1. wurtzite boron phosphide, (0001)-plane biaxial strain: -3%: GFN1-xTB (tight binding) energy relative to the unstrained cell 30.91 meV/atom, mean in-plane stress, positive in tension -14.58 GPa
2. CsAlSeS (space group Ama2, No. 40), -0.5% [001] uniaxial strain: MS2 energy relative to the unstrained cell 0.086 meV/atom, uniaxial stress, positive in tension -0.053 GPa
3. NiAs-type MgSe (space group P63/mmc), +1.5% biaxial strain in the (0001) plane, other dimensions held: MS0 energy relative to the unstrained cell 4.473 meV/atom, mean in-plane stress, positive in tension 2.365 GPa
4. SnHgS2 (space group P3m1, No. 156), +0.5% [11-20] uniaxial strain: r2SCAN (remark: doubtful: it relaxed to a cell whose proportions differ from the given one's by over 8%) energy relative to the unstrained cell 0.159 meV/atom, uniaxial stress, positive in tension 0.366 GPa
5. Sc2SbAsO6 (space group R3m), -1.6% biaxial strain in the (10-10) plane: PBEsol energy relative to the unstrained cell 2.917 meV/atom, mean in-plane stress, positive in tension -2.032 GPa
6. Cu2CdSiS2Te2 (space group C2, No. 5), +2% strain along [001], no Poisson relaxation: AM05+U energy relative to the unstrained cell 2.257 meV/atom, uniaxial stress, positive in tension 1.636 GPa
7. MgAl2TiO6 (space group R3, No. 146), -1.2% [0001] uniaxial strain: PBEsol energy relative to the unstrained cell 1.252 meV/atom, uniaxial stress, positive in tension -3.588 GPa
8. MnGaGe (space group P4/nmm, No. 129), -2.4% strain along [100], no Poisson relaxation: MACE-MPA-0 (machine-learned potential) energy relative to the unstrained cell 4.100 meV/atom, uniaxial stress, positive in tension -3.737 GPa
9. L10 NiFe, +3% [100] uniaxial strain: LDA (remark: doubtful) energy relative to the unstrained cell 8.792 meV/atom
10. SrSiO3 (space group Pm-3m), -2.4% uniaxial strain along [110]: r2SCAN energy relative to the unstrained cell 7.947 meV/atom, uniaxial stress, positive in tension -10.76 GPa
11. Ta5Pd2 (space group I4/mmm, No. 139), (001)-plane biaxial strain: +0.8%: EAM (force field) energy relative to the unstrained cell 1.091 meV/atom, mean in-plane stress, positive in tension 1.258 GPa
12. Cs4TlI4Cl (space group I4), +1.6% uniaxial strain along [100]: PBEsol energy relative to the unstrained cell 0.635 meV/atom, uniaxial stress, positive in tension 0.251 GPa
13. SrCu2O2 (space group I41/amd, No. 141), -0.8% [110] uniaxial strain: LDA energy relative to the unstrained cell 0.186 meV/atom, uniaxial stress, positive in tension -0.532 GPa
14. K2CuIrH6 (space group P-3m1, No. 164), (0001)-plane biaxial strain: -0.5%: PBEsol energy relative to the unstrained cell 0.204 meV/atom, mean in-plane stress, positive in tension -0.282 GPa
15. orthorhombic MgSiN2 (space group Pna21), +2.25% biaxial strain in the (100) plane, other dimensions held: LDA energy relative to the unstrained cell 13.31 meV/atom, mean in-plane stress, positive in tension 9.301 GPa
16. B2NP (space group P-4m2), -1% biaxial strain in the (001) plane: r2SCAN energy relative to the unstrained cell 3.001 meV/atom, mean in-plane stress, positive in tension -5.314 GPa
17. Al2B3N5 (space group R3m, No. 160), (0001)-plane biaxial strain: -1.5%: LDA energy relative to the unstrained cell 7.727 meV/atom, mean in-plane stress, positive in tension -10.95 GPa
18. 4H-silicon carbide (space group P63mc, No. 186), (10-10)-plane biaxial strain: +3%: GFN1-xTB (tight binding) energy relative to the unstrained cell 27.54 meV/atom, mean in-plane stress, positive in tension 12.52 GPa
19. Ca2LaTaO6 (space group C2/m, No. 12), [100], [010] shear strain component = +2.25%: MACE-MPA-0 (machine-learned potential) energy relative to the unstrained cell 0.454 meV/atom, shear stress 0.445 GPa
20. rock-salt tin selenide, +2.4% strain along [110], no Poisson relaxation: LDA energy relative to the unstrained cell 4.204 meV/atom, uniaxial stress, positive in tension 2.353 GPa
21. In3Al2Sb2As3 (space group R3m, No. 160), +2% strain along [1-100], no Poisson relaxation: HSE06 energy relative to the unstrained cell 3.765 meV/atom, uniaxial stress, positive in tension 2.023 GPa
22. aluminum arsenide (space group P42/mnm, No. 136), -1.2% [110] uniaxial strain: PET-OMat-S (machine-learned potential) energy relative to the unstrained cell 0.803 meV/atom, uniaxial stress, positive in tension -0.851 GPa
23. PdP2 (space group C2/c), -2.4% uniaxial strain along [001], other dimensions held: PBEsol energy relative to the unstrained cell 11.41 meV/atom, uniaxial stress, positive in tension -9.457 GPa
24. CuAl (space group Pm-3m, No. 221), +2.4% biaxial strain parallel to (001), zero out-of-plane strain: HSE06 (remark: doubtful) energy relative to the unstrained cell 9.868 meV/atom